Simulation summary

With LDA, we obtain for rhombohedral BaAl$_{2}$HfO$_{6}$ (R32) a formation enthalpy of -3.35 eV per atom.

With GLLB-SC, we obtain for triclinic Li$_{3}$Te$_{4}$TaO$_{12}$ (P1) (-2.25% (001) biaxial strain, out-of-plane dimension fixed) a conduction-band effective mass of 1.20 mₑ.